Simulation summary

ZnTe in F-43m, Cl on Te's site at the Te core of the 30° Shockley partial, Burgers vector 1/6⟨112⟩, line along ⟨110⟩, glide plane (111), lowest core structure found, one defect per 17.3 Å of line by DFT (r2SCAN) → nearest-neighbour distance of Cl in the bulk, charge state +1 2.60 Å, Löwdin atomic charge on Cl in the bulk (q = +1) -0.66 e
cubic Ta in Im-3m, no. 229, Cl_i at the pure screw dislocation, b = (1/2)⟨111⟩,, 1/2⟨111⟩ dislocation, line along ⟨111⟩, one defect every 8.5 Å along the dislocation by DFT (PBEsol) → nearest-neighbor distance of Cl at the dislocation core 2.35 Å, Löwdin atomic charge of Cl at the dislocation core 0.51 e, distance of the lowest-energy site from the dislocation core centre 1.3 Å, excess Voronoi volume of its most stable site in the clean dislocation core 1.8 %